* GaCl adsorbed on silanol-terminated α-cristobalite SiO2(101), 4.9 single (non-geminal) silanols per nm², coverage 0.61 per nm², intact: ωB97M-V//r2SCAN+rVV10 (remark: the same calculation in r2SCAN+rVV10 missed its lab check) adsorption energy (negative if bound) -0.65 eV
* amorphous InGaZnO4 generated with a cooling rate of 3 K/ps, O atom (neighbours Ga at 1.83 Å (which has 4 O), Ga at 1.87 Å (3 O), In at 2.19 Å (5 O); 3.03 Å from the defect) at an O vacancy (charge +1; the missing O was bonded to 1 In, 1 Ga and 1 Zn; nearest metals Ga at 1.9 Å, In at 2.1 Å, Zn at 2.2 Å, Ga at 3.6 Å and Ga at 3.7 Å): DFT-r2SCAN (remark: a learned potential made the glass; this form is never the stable one in HSE06) s-projected atomic spin population (PAW sphere) 0.006 electrons, p-projected spin density integrated over the atomic PAW sphere 0.047 electrons